First-principles data

SiH3CH3 adsorbed on Si-terminated CoSi2(111) precovered with 4.0 (Cp) per nm², 1.49 nm² cell by optB88-vdW//rev-vdW-DF2 (remark: the same calculation in rev-vdW-DF2 missed its lab check on clean surfaces; the layer has a lower arrangement that the search missed) => Ead (negative = bound) -0.46 eV